DFT results

RPBE predicts that Pt3Co3Fe2 [P-4m2] has a density of states N(E) averaged over approximately EF ± 0.2 eV of 0.813 states/eV per atom, a spin polarisation near the Fermi level of -58.96 % and a largest atomic spin magnetic moment of 3.059 μ_B. PBEsol gives MgCu2SiO4 [P-3m1] (remark: doubtful) a density of states N(E) averaged over approximately EF ± 0.2 eV of 0.301 states/eV per atom. LAK predicts that Ta5C2N3 [R-3m] (at 8 GPa) has a density of states N(E) averaged over approximately EF ± 0.2 eV of 0.348 states/eV per atom. r²SCAN predicts that CeAsP [P4/nmm] (remark: doubtful) has a density of states N(E) averaged over approximately EF ± 0.2 eV of 0.450 states/eV per atom. WC predicts that AlGaCo2 [P4/mmm] (+3% uniaxial strain along [110], other dimensions held) has a density of states N(E) averaged over approximately EF ± 0.2 eV of 0.542 states/eV per atom and an average vF of 2.488 10⁵ m/s. PBE gives B31 NiSi (at 2 GPa) a density of states N(E) averaged over approximately EF ± 0.2 eV of 0.273 states/eV per atom. PBEsol gives HfZrSe4 [P4/mmm] (remark: doubtful) a density of states N(E) averaged over approximately EF ± 0.2 eV of 0.346 states/eV per atom. PBEsol gives an ultrathin sheet of NbS2 a density of states N(E) averaged over approximately EF ± 0.2 eV of 0.840 states/eV per atom. PBEsol predicts that Nb2TaZrN4 [P3m1] has a density of states N(E) averaged over approximately EF ± 0.2 eV of 0.268 states/eV per atom. LDA gives D023 Al3Zr (at 10 GPa) a density of states N(E) averaged over approximately EF ± 0.2 eV of 0.245 states/eV per atom. PBE predicts that CrZrN2 [P-3m1] (remark: not the ground state) has a density of states N(E) averaged over approximately EF ± 0.2 eV of 0.317 states/eV per atom, an average vF of 3.790 10⁵ m/s, a spin polarisation near the Fermi level of 37.67 % and a largest atomic spin magnetic moment of 2.387 μ_B. MS2 predicts that Ga2RhRu [Fm-3m] (on the lattice of RuCoGa2) has a density of states N(E) averaged over approximately EF ± 0.2 eV of 0.233 states/eV per atom and an average vF of 9.376 10⁵ m/s.